First-principles data

W at the [11̄0]-tilt Σ11 (113) symmetric grain boundary in fcc Cu (substituting for Cu, 3.14 solute atoms per nm²) was studied in r2SCAN, where its minimum W-Cu internuclear distance equals 2.55 Å, its Bader charge on the tungsten solute equals 0.58 e and its extra boundary-normal displacement of the grains compared with the clean boundary (positive = expansion) equals 0.09 Å.